Simulation summary

r2SCAN run on monoclinic hafnium oxide in P21/c, No. 14, complex formed by a Ba-on-Hf substitution and a H interstitial defect, charge -1 finished: atoms-in-molecules (AIM) charge of one hafnium atom 2.9 Å from the defect's center = 2.64 e, atoms-in-molecules (AIM) charge of one oxygen atom 3.1 Å from the defect's center = -1.28 e, atoms-in-molecules (AIM) charge of one hafnium atom 3.2 Å from the defect's center = 2.63 e, atoms-in-molecules (AIM) charge of one oxygen atom 3.3 Å from the defect's center = -1.36 e, atoms-in-molecules (AIM) charge of one oxygen atom 3.5 Å from the defect's center = -1.33 e, atoms-in-molecules (AIM) charge of one oxygen atom 3.7 Å from the defect's center = -1.35 e
r2SCAN run on ordered Hf0.5Zr0.5O2 in Pc, No. 7, Sr-on-Hf substitution, polar orthorhombic phase, Hf and Zr in alternate (001) planes, charge 0, atom: Hf with 8 O at 1.99 to 2.58 Å, 3.7 Å from the defect finished: net Bader charge on Hf in the ground state = 2.63 e, defect-induced change in the Bader charge on hafnium = -0.03 e